First-principles data

r2SCAN gives Y3Sc2InN6 in C2/m (+3.6% uniaxial strain along [010]) a volume of 13.6 Å³ per atom.
PBEsol gives TiSiC2 in R3m (at 3 GPa) a volume of 11.4 Å³ per atom.
PET-OMat-S (machine-learned potential) gives Hg5SnSe5Te in P3m1 a volume of 25.8 Å³ per atom.
LDA gives TaYN2 in P6_3/mmc a volume of 11.5 Å³ per atom.
BLYP+D3(BJ) predicts that MgGe4O9 in C2 has a volume of 12.0 Å³ per atom.
r2SCAN predicts that GaRh2Ta in P4/mmm has a volume of 14.5 Å³ per atom.
PBEsol gives CuTi2As4 in P-4m2 a volume of 16.4 Å³ per atom.
PET-MAD-S 1.6 (machine-learned potential) gives Au2RbCs3P2 in Pm ((001) plane strained biaxially by -3%) a volume of 33.4 Å³ per atom.